DFT results

| formula | symmetry | functional | mixing enthalpy with respect to Cm Cs₂KRbTe₆ and Cm Cs₂KRbSe₆ [meV/atom] |
|---|---|---|---|
| Cs₂KRbTe₂Se₄ | Cm | optPBE-vdW | -49.89 |